{"formula": "initially bare Nb(110), after adsorbing 3.3 I per nm²", "case": "0.92 nm² cell", "xc": "r²SCAN+rVV10", "remark": "from a provisional projection", "mean I-Nb ICOHP for added I bonded to 3 Nb [eV]": -1.85, "mean ICOBI per I–Nb bond, added I with 3 Nb neighbors": 0.33}